Ni3 Rh2 in Immm, -1.5% biaxial strain in the (100) plane
functional: DFT-r2SCAN
remark: doubtful: two programs disagree under PBEsol
net magnetization: 0.90 μB per atom

ordered Sn<sub>0.5</sub>Si<sub>0.5</sub>PbO<sub>4</sub> in C2/m
functional: DFT-r2SCAN
crystallographic density D<sub>x</sub>: 8.047 g/cc
⟨d<sub>NN</sub>⟩: 1.918 angstrom
a: 9.345 angstrom
cell length b: 6.319 angstrom
lattice parameter c: 4.817 angstrom
interaxial angle β in the conventional cell: 90.44 degrees

Cu3 Si2 in R-3m, +3.38% shear strain between [0001] and [1-100]
functional: DFT-HSE06
calculated bandgap: 0.00 eV

Se1 Sn1 Te1 in P-3m1, +3% biaxial strain in the (0001) plane, other dimensions held
functional: DFT (LDA)
strain energy: 17.26 meV/atom
average in-plane stress (σ<sub>xx</sub> + σ<sub>yy</sub>)/2 (tensile > 0): 3.346 GPa

Al2 B1 In1 Sb4 in I-4
functional: PET-OMat-S (machine-learned potential)
cell volume per atom: 28.2 Å³ per atom

BaCaAu2Sb2 in P-3m1
functional: DFT-PBEsol
remark: without LO-TO splitting
maximum zone-center phonon frequency (no LO-TO splitting): 185 1/cm

As1 B2 In2 P3 in P-4m2
functional: DFT-HSE06
remark: without LO-TO splitting
maximum zone-center phonon frequency (no LO-TO splitting): 679 1/cm

ordered Ba<sub>0.5</sub>Sr<sub>1.5</sub>MgAs<sub>2</sub> in Cm, on the lattice of BaSr3Mg2P4
functional: DFT-PBEsol
remark: doubtful
one-third of the trace of the high-frequency dielectric tensor: 9.258
static refractive index n(0) averaged over directions: 3.043

ordered Cd<sub>0.2</sub>Zn<sub>0.8</sub>Se<sub>0.4</sub>Te<sub>0.6</sub> in R3m, -1% uniaxial strain along [1-100]
functional: DFT-r2SCAN
remark: without LO-TO splitting
maximum zone-center phonon frequency (no LO-TO splitting): 224 1/cm

Ra1 S1 Sr1 Te1 in R3m, +1% uniaxial strain along [0001]
functional: MS-B86bl
cell volume per atom: 37.7 Å³ per atom

MgCd4Se5 in R3m, +2.4% biaxial strain in the (0001) plane
functional: PET-OMAD-S (machine-learned potential)
strain energy: 8.064 meV/atom
average in-plane stress (σ<sub>xx</sub> + σ<sub>yy</sub>)/2 (tensile > 0): 1.923 GPa

Mg2CdZnSe4 in P-4m2, -1% biaxial strain in the (110) plane
functional: DFT-HSE06
calculated bandgap: 2.67 eV